Simulation summary

Within SG4, ScAgGe (P-6m2) is found to have an electronic density of states near the Fermi level (within about 0.4 eV) of 0.374 states/eV per atom.